First-principles data

(101̄7)-oriented SrCaSeS surface [R3m], top layer a half layer of Ca, then Se, from the bulk band edges by r2SCAN+rVV10 -> ionization energy 4.67 eV
(101)-oriented KPb₂Br₅ surface [I4/mcm], top layer a half layer of Br, then Br and Pb, from the bulk band edges by HSE06 -> ionization energy 7.06 eV